| Formula | System | Theory | Interatomic distance R(Ta-F) of the cleaving bond [Å] | Ta-F Mayer bond order (breaking bond) | Interatomic distance R(H-I) of the cleaving bond [Å] | H-I Mayer bond order (breaking bond) | Ta-I distance (forming bond) [Å] | Mayer bond order between the bond-forming Ta and I atoms |
|---|---|---|---|---|---|---|---|---|
| the transition state of the gas-phase protolysis TaF4I + HI → TaF3I2 + HF | singlet path | ωB97X-D3(BJ) | 2.06 | 0.59 | 1.82 | 0.60 | 2.93 | 0.50 |